DFT results

HSE06+D3(BJ) predicts that Pt2PdSe6 [P-31m] (P-31m order with 67% unlike pairs) has a theoretical energy band gap of 0.00 eV.
r2SCAN predicts that Hf3Zr3PtSb2 [P-62m] has an electronic density of states near the Fermi level (within about 0.2 eV) of 0.561 states/eV per atom.
EAM (force field) gives AuAg [R-3m] a compression modulus of 138 GPa.
AM05 gives Mo4Cr3WMn4Ga4 [P-43m] (remark: doubtful: it includes the strain energy of another functional's geometry) an E_f of 0.03 eV/atom.
MVS gives Mn2CuCd [F-43m] an electronic density of states near the Fermi level (within about 0.2 eV) of 0.520 states/eV per atom, an average vF of 4.828 10⁵ m/s and a largest local spin magnetic moment μ_spin of 3.990 μ_B.
HSE06 predicts that NaLi2AgI4 [I-42m] has a theoretical energy band gap of 4.23 eV.
RPA@PBEsol predicts that ZrTiCo2 [P4/mmm] (P4/mmm order with 33% unlike pairs) (remark: doubtful: it includes the strain energy of another functional's geometry) has an energy difference ΔE with respect to the Fm-3m ordered configuration of 9.436 meV/atom.
MS1 gives Hf3Zr2MnGaSb2 [Amm2] (spins alternating (001) planes) an electronic density of states near the Fermi level (within about 0.4 eV) of 0.536 states/eV per atom and a largest local spin magnetic moment μ_spin of 4.006 μ_B.